Relaxed structures from a DFT study of Ga on In's site at the P core of the 90° Shockley partial in InP (F-43m)

They can include metastable forms and reference structures, such as a clean host or a free molecule. Learned potentials proposed many of the starting structures, and made any amorphous part.

The defect in the dipole's cell (GaIn287P288, charge -1, net moment 1 μB), relaxed in r2SCAN:
576
Lattice="20.4103 -20.5032 0.021 22.9027 20.5032 -0.0398 0 0 16.707" pbc="T T T"
P 21.225 -17.52 0.022
In 23.619 -16.657 0.019
P 16.282 -14.089 0.018
In 18.702 -13.237 0.014
P 11.416 -10.668 0.028
P 18.679 -10.674 0.007
In 8.95 -6.368 0.021
P 37.688 -3.921 -0.004
P 8.852 -3.813 0.02
In 3.968 -2.983 0.019
In 1.141 0.43 0.039
In 8.188 0.407 0.039
P 36.884 2.937 0.006
In 17.376 3.907 -0.01
In 39.296 3.852 -0.013
P 24.597 6.422 -0.011
P 31.885 6.351 0.03
P 17.439 6.45 -0.003
In 34.307 7.249 -0.001
In 19.83 7.29 -0.01
In 27.021 7.262 -0.006
P 19.835 9.841 -0.001
P 27.052 9.824 -0.006
In 15.032 10.639 0.015
In 22.234 10.694 -0.009
In 29.473 10.681 0.006
P 14.972 13.185 0.049
P 22.179 13.249 -0.008
P 29.439 13.244 -0.011
In 17.366 14.037 -0.018
In 24.585 14.101 -0.013
P 24.46 16.656 -0.021
In 19.637 17.496 -0.021
P 3.558 -0.443 0.087
In 31.876 3.766 0.087
In 14.544 0.6 0.194
In 33.192 -3.085 0.255
P 33.935 -0.616 0.866
In 12.056 0.599 1.463
P 35.99 -0.621 1.763
P 12.753 -3.718 1.931
In 12.674 -6.297 2.034
P 30.027 -0.503 1.964
P 22.942 -0.427 2.048
In 25.384 0.444 1.975
P 11.425 3.043 2.012
In 6.757 3.896 2.036
In 13.783 3.956 2.04
In 9.064 7.282 2.027
P 17.626 -17.507 2.108
In 20.035 -16.649 2.109
P 19.913 -14.094 2.1
P 27.083 -14.061 2.068
In 15.029 -13.269 2.107
In 22.319 -13.242 2.095
P 15.037 -10.687 2.099
P 22.285 -10.684 2.089
P 29.447 -10.681 2.072
In 31.855 -9.893 2.075
In 10.216 -9.764 2.121
In 17.464 -9.824 2.097
In 24.685 -9.822 2.086
P 31.833 -7.357 2.059
P 17.522 -7.256 2.098
P 24.723 -7.267 2.08
P 10.232 -7.177 2.108
In 19.951 -6.405 2.086
In 27.123 -6.423 2.075
P 27.223 -3.866 2.061
P 5.225 -3.82 2.118
P 20.097 -3.843 2.091
In 36.511 -3.132 2.101
In 22.521 -2.968 2.069
In 29.621 -3.045 2.07
In 7.648 -2.917 2.149
In 15.279 -2.923 2.06
P 15.903 -0.435 2.117
In 18.276 0.43 2.104
In 40.848 0.445 2.07
P 4.395 2.975 2.081
P 18.505 2.988 2.079
P 25.709 2.991 2.051
In 35.544 3.713 2.085
In 28.169 3.812 2.055
In 20.897 3.86 2.078
P 35.507 6.315 2.076
P 21.001 6.418 2.082
P 28.245 6.383 2.073
P 13.832 6.492 2.068
In 30.679 7.234 2.123
In 16.24 7.273 2.084
In 23.404 7.281 2.081
P 16.235 9.818 2.101
P 23.433 9.84 2.084
P 30.706 9.818 2.094
In 18.626 10.674 2.088
In 25.846 10.694 2.084
P 18.562 13.225 2.087
P 25.808 13.255 2.08
In 20.954 14.088 2.078
In 28.226 14.122 2.083
P 20.831 16.643 2.072
In 23.22 17.509 2.063
P 22.846 20.057 2.066
In 34.217 -6.541 2.201
In 4.797 0.43 2.15
P 33.03 2.879 2.23
P 7.249 -0.377 2.261
P 34.164 -4.007 2.377
In 32.337 0.403 2.593
P 12.319 -0.417 3.854
In 28.825 0.417 4.012
In 37.072 0.417 4.042
P 30.635 -4.079 4.143
In 26.085 -2.988 4.145
In 11.645 -2.883 4.091
P 26.436 -0.442 4.114
P 39.559 -0.437 4.083
P 14.917 2.987 4.117
P 7.877 3.104 4.146
In 39.284 3.833 4.146
In 10.267 3.939 4.113
In 24.508 3.853 4.146
P 10.256 6.481 4.117
In 19.624 17.526 4.149
P 21.229 -17.521 4.196
In 23.628 -16.663 4.193
P 16.274 -14.107 4.19
P 23.505 -14.108 4.184
In 25.899 -13.254 4.173
In 18.694 -13.25 4.187
P 11.422 -10.682 4.2
P 18.675 -10.688 4.181
P 25.851 -10.702 4.172
In 28.248 -9.876 4.165
In 13.836 -9.769 4.178
In 21.089 -9.833 4.177
P 21.14 -7.274 4.173
P 28.245 -7.336 4.166
P 13.865 -7.183 4.155
In 30.659 -6.599 4.175
In 16.317 -6.364 4.184
In 23.544 -6.405 4.166
In 9.031 -6.24 4.2
P 37.684 -3.892 4.215
P 16.432 -3.8 4.189
P 23.68 -3.848 4.157
P 9.068 -3.633 4.206
In 3.935 -2.993 4.194
In 18.9 -2.964 4.175
P 3.538 -0.45 4.186
P 19.361 -0.432 4.23
In 1.131 0.429 4.173
In 14.712 0.412 4.192
In 21.791 0.437 4.169
P 29.357 2.938 4.168
P 22.088 2.989 4.158
P 36.846 2.967 4.159
In 17.308 3.84 4.158
P 17.401 6.4 4.174
P 24.617 6.417 4.16
P 31.878 6.352 4.234
In 34.312 7.231 4.171
In 12.65 7.296 4.163
In 19.796 7.261 4.169
In 27.04 7.27 4.162
P 12.634 9.834 4.166
P 19.815 9.818 4.176
P 27.081 9.841 4.165
In 15.044 10.62 4.202
In 22.214 10.681 4.171
In 29.504 10.726 4.176
P 22.157 13.238 4.169
P 29.51 13.309 4.164
In 17.376 14.057 4.189
In 24.564 14.091 4.164
P 24.434 16.646 4.155
In 31.852 3.771 4.313
P 15.011 13.155 4.25
In 8.367 0.587 4.39
In 32.924 -3.131 4.451
P 32.229 -0.643 5.041
In 10.851 0.591 5.657
P 30.167 -0.654 5.912
P 27.175 -3.903 6.245
In 29.572 -3.147 6.218
P 36.094 -0.48 6.185
In 40.799 0.428 6.184
In 25.358 0.454 6.236
P 11.434 3.042 6.177
P 18.482 2.982 6.249
P 25.692 2.999 6.246
In 20.889 3.844 6.241
In 28.139 3.838 6.239
In 13.819 3.874 6.223
P 13.826 6.433 6.242
In 9.064 7.274 6.218
In 23.402 7.267 6.246
P 25.799 13.238 6.246
In 28.214 14.1 6.244
P 20.823 16.657 6.241
In 23.212 17.522 6.24
P 22.84 20.072 6.213
P 17.597 -17.518 6.279
In 20.014 -16.666 6.28
P 19.899 -14.106 6.278
P 27.08 -14.069 6.275
In 22.307 -13.254 6.273
In 15.069 -13.229 6.281
P 15.053 -10.659 6.263
P 22.274 -10.695 6.269
P 29.445 -10.685 6.255
In 31.848 -9.874 6.284
In 10.22 -9.773 6.288
In 17.479 -9.816 6.269
In 24.672 -9.833 6.257
P 17.535 -7.255 6.26
P 24.703 -7.28 6.259
P 31.827 -7.339 6.308
P 10.233 -7.184 6.284
In 27.106 -6.456 6.257
In 19.961 -6.405 6.265
In 12.673 -6.301 6.267
P 5.202 -3.849 6.271
P 20.105 -3.849 6.252
P 12.742 -3.716 6.272
In 22.529 -2.979 6.252
In 36.478 -3.022 6.287
In 7.613 -2.924 6.27
In 15.248 -2.908 6.299
P 6.996 -0.435 6.32
P 22.951 -0.44 6.255
In 4.627 0.421 6.306
In 18.118 0.436 6.303
P 4.383 2.98 6.266
In 35.633 3.829 6.291
In 6.756 3.884 6.261
P 20.996 6.405 6.251
P 28.237 6.402 6.259
P 35.556 6.396 6.262
In 16.224 7.257 6.267
In 30.669 7.257 6.305
P 16.23 9.806 6.295
P 23.43 9.827 6.252
P 30.703 9.833 6.272
In 18.621 10.667 6.266
In 25.844 10.677 6.251
P 18.563 13.219 6.28
In 20.95 14.099 6.257
In 34.22 -6.526 6.355
P 15.657 -0.37 6.414
P 33.207 2.943 6.401
P 34.169 -3.992 6.456
In 33.747 0.444 6.782
P 10.577 -0.436 8.031
P 26.642 -0.439 8.246
In 29.145 0.402 8.175
In 25.89 -13.208 8.347
P 25.864 -10.661 8.348
In 28.267 -9.833 8.341
P 28.285 -7.285 8.349
P 13.896 -7.232 8.332
P 30.732 -3.912 8.344
P 16.483 -3.84 8.344
P 23.696 -3.839 8.345
In 18.928 -2.984 8.347
In 26.105 -2.965 8.335
In 11.27 -2.905 8.263
P 19.361 -0.45 8.339
P 39.722 -0.447 8.314
In 21.765 0.442 8.322
In 37.302 0.371 8.281
P 7.935 2.983 8.327
P 22.071 2.992 8.335
P 29.401 2.951 8.303
P 15.001 3.113 8.331
In 39.282 3.843 8.343
In 10.294 3.898 8.276
In 17.376 3.907 8.343
In 24.491 3.863 8.331
P 10.254 6.445 8.3
P 24.599 6.418 8.341
In 12.647 7.276 8.332
In 19.829 7.29 8.342
In 27.024 7.258 8.348
P 27.053 9.821 8.346
In 22.233 10.696 8.341
P 29.44 13.243 8.342
P 22.176 13.252 8.339
In 24.582 14.103 8.335
P 24.455 16.659 8.323
In 19.616 17.504 8.336
P 21.217 -17.524 8.369
In 23.612 -16.662 8.369
P 16.28 -14.096 8.373
P 23.508 -14.103 8.361
In 18.698 -13.241 8.37
P 11.418 -10.676 8.382
P 18.677 -10.677 8.363
In 13.843 -9.804 8.359
In 21.092 -9.823 8.36
P 21.15 -7.262 8.36
In 30.683 -6.461 8.409
In 8.951 -6.37 8.374
In 16.336 -6.395 8.351
In 23.566 -6.401 8.361
P 37.662 -3.896 8.371
P 8.852 -3.814 8.373
In 3.963 -2.981 8.367
P 3.54 -0.442 8.428
In 1.114 0.424 8.366
In 8.188 0.406 8.392
P 36.875 2.93 8.359
P 31.886 6.349 8.39
P 17.439 6.45 8.351
In 34.312 7.239 8.359
P 12.63 9.822 8.354
P 19.836 9.841 8.351
In 15.03 10.645 8.383
In 29.474 10.679 8.362
In 17.349 14.061 8.365
In 14.543 0.6 8.546
In 31.88 3.764 8.454
P 14.964 13.189 8.45
In 33.108 -3.063 8.576
P 33.815 -0.652 9.106
In 12.055 0.599 9.817
P 12.753 -3.72 10.284
P 35.968 -0.53 10.252
In 25.39 0.441 10.331
P 27.084 -14.058 10.421
In 22.321 -13.241 10.45
P 22.291 -10.683 10.445
P 29.449 -10.678 10.425
In 24.69 -9.82 10.444
P 24.749 -7.266 10.45
In 19.947 -6.404 10.445
In 12.673 -6.299 10.387
P 27.217 -3.873 10.426
P 20.097 -3.842 10.446
In 22.522 -2.967 10.427
In 15.278 -2.925 10.411
P 30.008 -0.538 10.362
P 22.944 -0.426 10.403
In 40.859 0.438 10.418
P 4.394 2.978 10.431
P 11.426 3.042 10.367
P 18.506 2.986 10.43
P 25.71 2.989 10.406
In 28.171 3.809 10.414
In 6.756 3.898 10.389
In 13.786 3.949 10.396
In 20.898 3.858 10.428
P 35.51 6.301 10.435
P 21.003 6.416 10.432
P 28.246 6.381 10.429
P 13.839 6.483 10.43
In 9.066 7.285 10.382
In 16.243 7.273 10.44
In 23.405 7.281 10.431
P 23.434 9.84 10.432
In 18.629 10.676 10.441
In 25.846 10.696 10.433
P 18.572 13.226 10.442
P 25.809 13.257 10.428
In 20.961 14.092 10.429
In 28.226 14.124 10.434
P 20.835 16.643 10.417
In 23.221 17.511 10.411
P 22.858 20.058 10.411
P 17.623 -17.512 10.461
In 20.03 -16.652 10.461
P 19.916 -14.095 10.454
In 15.027 -13.274 10.463
P 15.037 -10.69 10.453
In 31.844 -9.851 10.462
In 10.216 -9.768 10.474
In 17.463 -9.825 10.452
P 17.52 -7.256 10.454
P 10.231 -7.18 10.46
In 27.159 -6.428 10.456
P 5.223 -3.818 10.466
In 29.626 -3.089 10.455
In 36.501 -3.02 10.468
In 7.646 -2.916 10.499
P 15.904 -0.438 10.467
In 4.788 0.431 10.492
In 18.276 0.429 10.454
In 35.56 3.689 10.459
In 30.682 7.229 10.482
P 16.241 9.816 10.459
P 30.707 9.814 10.45
P 31.768 -7.306 10.567
In 34.176 -6.499 10.584
P 7.242 -0.377 10.61
P 33.04 2.854 10.586
P 34.16 -3.967 10.696
In 32.344 0.364 10.909
P 12.319 -0.418 12.207
In 37.214 0.415 12.349
In 11.644 -2.884 12.443
In 28.818 0.414 12.384
P 21.234 -17.514 12.547
In 23.633 -16.653 12.544
P 16.285 -14.099 12.545
P 23.52 -14.095 12.537
In 18.702 -13.243 12.54
In 25.915 -13.231 12.526
P 18.681 -10.682 12.535
P 25.883 -10.673 12.526
In 13.834 -9.771 12.531
In 21.094 -9.828 12.531
In 28.283 -9.832 12.518
P 21.146 -7.269 12.528
P 28.401 -7.281 12.522
P 13.861 -7.184 12.508
Ga 30.658 -6.559 12.528
In 16.312 -6.364 12.537
In 23.552 -6.402 12.522
P 30.652 -4.197 12.508
P 37.704 -3.881 12.541
P 16.429 -3.8 12.542
P 23.68 -3.846 12.516
In 3.938 -2.992 12.545
In 18.896 -2.963 12.527
In 26.086 -2.987 12.508
P 3.548 -0.448 12.537
P 26.429 -0.441 12.479
P 39.686 -0.435 12.493
In 1.144 0.435 12.52
In 14.714 0.405 12.544
In 21.787 0.44 12.52
P 29.358 2.933 12.528
P 14.921 2.979 12.47
P 22.086 2.991 12.511
P 36.873 2.967 12.535
P 7.876 3.106 12.499
In 17.31 3.836 12.51
In 39.293 3.842 12.507
In 10.267 3.941 12.466
In 24.506 3.856 12.498
P 17.406 6.395 12.526
P 24.615 6.419 12.511
P 10.258 6.483 12.471
In 34.312 7.227 12.522
In 12.653 7.297 12.517
In 19.801 7.257 12.519
In 27.038 7.275 12.512
P 12.642 9.834 12.521
P 19.823 9.813 12.524
P 27.08 9.846 12.516
In 22.219 10.681 12.521
In 29.503 10.728 12.528
P 22.167 13.237 12.518
P 29.508 13.311 12.516
In 17.384 14.073 12.533
In 24.571 14.092 12.514
P 24.438 16.647 12.504
In 19.653 17.529 12.506
P 11.421 -10.685 12.553
In 9.03 -6.239 12.551
P 9.066 -3.633 12.557
P 19.357 -0.431 12.582
P 31.883 6.333 12.591
In 15.048 10.633 12.553
P 15.019 13.169 12.597
In 8.362 0.588 12.74
In 31.862 3.745 12.665
In 32.924 -3.157 12.786
P 32.26 -0.665 13.417
In 10.848 0.59 14.007
P 30.185 -0.671 14.263
P 31.773 -7.278 14.51
P 36.177 -0.482 14.495
P 11.433 3.04 14.53
P 17.616 -17.512 14.64
In 20.027 -16.656 14.637
P 19.911 -14.097 14.632
P 27.085 -14.062 14.628
In 15.071 -13.225 14.63
In 22.319 -13.245 14.626
P 15.053 -10.656 14.616
P 22.287 -10.686 14.621
P 29.451 -10.677 14.61
In 10.217 -9.77 14.639
In 17.479 -9.813 14.621
In 24.686 -9.824 14.608
In 31.839 -9.828 14.606
P 17.532 -7.253 14.612
P 24.742 -7.271 14.599
P 10.231 -7.182 14.637
In 19.956 -6.403 14.614
In 27.155 -6.45 14.587
In 12.671 -6.3 14.62
P 27.197 -3.898 14.601
P 5.202 -3.847 14.624
P 20.1 -3.847 14.606
P 12.741 -3.715 14.625
In 29.603 -3.167 14.557
In 22.523 -2.975 14.605
In 36.517 -3.027 14.618
In 7.613 -2.923 14.624
P 22.939 -0.436 14.609
In 40.892 0.44 14.561
In 25.342 0.461 14.589
P 4.384 2.984 14.62
P 18.482 2.981 14.603
P 25.688 3.004 14.598
In 20.888 3.845 14.595
In 28.133 3.85 14.585
In 35.649 3.838 14.637
In 6.757 3.89 14.614
In 13.821 3.865 14.574
P 13.834 6.422 14.587
P 20.997 6.406 14.606
P 28.234 6.411 14.61
P 35.556 6.403 14.618
In 9.068 7.281 14.571
In 16.228 7.255 14.615
In 23.402 7.268 14.599
P 16.237 9.803 14.639
P 23.43 9.828 14.607
P 30.702 9.833 14.623
In 18.629 10.661 14.613
In 25.843 10.68 14.605
P 18.582 13.211 14.612
P 25.799 13.24 14.601
In 20.967 14.093 14.609
In 28.215 14.102 14.598
P 20.843 16.648 14.597
In 23.231 17.519 14.597
P 22.908 20.073 14.588
In 34.194 -6.512 14.677
In 15.246 -2.909 14.653
P 6.996 -0.434 14.674
In 4.628 0.424 14.661
In 18.117 0.436 14.656
In 30.669 7.256 14.652
P 34.197 -3.971 14.803
P 15.657 -0.372 14.768
P 33.227 2.918 14.764
In 33.869 0.431 15.112
P 10.577 -0.435 16.384
In 29.124 0.416 16.498
In 11.27 -2.904 16.617
P 26.63 -0.434 16.594
In 37.364 0.398 16.551
P 29.395 2.961 16.645
In 10.294 3.897 16.628
P 23.514 -14.097 16.716
In 25.897 -13.2 16.702
P 25.874 -10.651 16.701
In 13.843 -9.801 16.711
In 21.094 -9.821 16.708
In 28.278 -9.819 16.695
P 21.152 -7.26 16.702
P 28.306 -7.267 16.699
P 13.895 -7.23 16.685
In 16.335 -6.394 16.705
In 23.567 -6.399 16.69
In 30.705 -6.434 16.673
P 30.787 -3.87 16.697
P 16.481 -3.839 16.699
P 23.695 -3.838 16.692
In 18.925 -2.983 16.701
In 26.103 -2.962 16.679
P 19.357 -0.449 16.695
P 39.759 -0.45 16.663
In 21.759 0.446 16.678
P 7.934 2.983 16.679
P 22.069 2.994 16.69
P 15.001 3.113 16.686
In 24.488 3.866 16.685
P 10.254 6.445 16.652
In 12.648 7.275 16.664
P 12.631 9.822 16.662
